DFT results

| formula | space group | case | theory | surface energy per unit area [J m-2] |
|---|---|---|---|---|
| tetragonal Pm2YSi2 | #127 | (310) surface plane | r²SCAN | 1.23 |
| rhombohedral Ra3Lu4O9 | #166 | (10-17) surface plane | r²SCAN | 1.08 |